According to TASK, V_O near the a-Al2O3/a-SiO2 interface (depth in a-Al2O3 = 5.2 Å, relative to interface 1) (remark: one site in one model; the same calculation in HSE06 missed its lab check) has a defect level (0/-2) above EV of a-Al2O3 of 4.58 eV.